revTPSS predicts that ScIn2GaN4 [Cm, #8] has an average volume per atom of 14.4 Å³/atom.

GGA-PBEsol gives barium bromide [Fm-3m, #225] (on the lattice of BaCl2) a bulk modulus K of 53 GPa. When unstrained BaBr2 (Pnma) is measured, the bulk modulus is 38.6 GPa.

GGA-PBE predicts that MnCdSn2O6 [R3, #146] has a maximum spin magnetic moment on a single atom of 4.446 Bohr magnetons.

PBE+U gives CsRb2FeF5 [P4/mbm, #127] a formation enthalpy of -2.80 eV/atom.